Simulation summary

With r2SCAN+U shifted to the HSE06 gap, we obtain for Co$_{3}$P$_{4}$O$_{14}$ (#2) a refractive index at 589 nm (at 36° from c) of 1.62, a refractive index at 589 nm (at 50° from b) of 1.85 and a refractive index at 589 nm (at 50° from a) of 2.67.
With r2SCAN shifted to the HSE06 gap, we obtain for Bi$_{3}$LiO$_{4}$At$_{2}$ (#38) a refractive index at 589 nm (along a) of 2.92, a refractive index at 589 nm (along b) of 2.94 and a refractive index at 589 nm (along c) of 2.66.
With r2SCAN+rVV10 shifted to the HSE06 gap, we obtain for TlInSiS4 (Pnma) a refractive index at 589 nm (along a) of 2.47, a refractive index at 589 nm (along b) of 2.34 and a refractive index at 589 nm (along c) of 2.40.
Calculations on alpha-diantimony tritelluride with r2SCAN+rVV10 shifted to the HSE06 gap yield a refractive index at 589 nm (across c) of 4.75 and a refractive index at 589 nm (along c) of 6.90. In the lab, it shows a refractive index of 9 (trigonal).
Calculations on NpTl$_{3}$Sb$_{2}$Se$_{6}$ (#12) with r2SCAN+rVV10 shifted to the HSE06 gap yield a refractive index at 589 nm (at 45° from b) of 4.53, a refractive index at 589 nm (another way at 45° from b) of 4.56 and a refractive index at 589 nm (at 27° from a) of 4.75.
Calculations on ScMn$_{3}$Bi$_{4}$O$_{12}$ (#5) with r2SCAN+U shifted to the HSE06 gap yield a refractive index at 589 nm (along b) of 2.63, a refractive index at 589 nm (perpendicular to the ab plane) of 2.67 and a refractive index at 589 nm (along a) of 2.77.
Calculations on LaAuC$_{2}$O$_{6}$ (#15) with r2SCAN shifted to the HSE06 gap yield a refractive index at 589 nm (along b) of 1.78, a refractive index at 589 nm (at 12° from a) of 1.81 and a refractive index at 589 nm (at 47° from c) of 1.88.
Calculations on KLiCoO3 (Cmcm) with r2SCAN+U shifted to the HSE06 gap yield a refractive index at 589 nm (along a) of 2.61, a refractive index at 589 nm (along b) of 2.27 and a refractive index at 589 nm (along c) of 2.70.
With r2SCAN shifted to the HSE06 gap, we obtain for 4H-germanium a refractive index at 589 nm (across c) of 5.07 and a refractive index at 589 nm (along c) of 4.69. Experimentally, Ge (Fd-3m) has a refractive index of 4 (rounded). Experimentally, Ge (diamond, Fd-3m) has a refractive index of 4 (300 K).
With r2SCAN+U+rVV10 shifted to the HSE06 gap, we obtain for pyrochroite manganese dihydroxide (#164) a refractive index at 589 nm (across c) of 1.75 and a refractive index at 589 nm (along c) of 1.72. Experiment gives it a refractive index of 1.72 (pyrochroite, at 589 nm, in the basal plane) and a refractive index of 1.68 (pyrochroite, at 589 nm, along c).
Calculations on GaLaSe$_{3}$ (#12) with r2SCAN+rVV10 shifted to the HSE06 gap yield a refractive index at 589 nm (at 26° from c) of 2.91, a refractive index at 589 nm (along b) of 3.04 and a refractive index at 589 nm (at 26° from a) of 3.10.
Calculations on C$_{10}$H$_{11}$Cl$_{5}$N$_{2}$Re (#11) with r2SCAN+rVV10 shifted to the HSE06 gap yield a refractive index at 589 nm (along b) of 1.77, a refractive index at 589 nm (at 43° from c) of 1.94 and a refractive index at 589 nm (at 30° from a) of 1.96.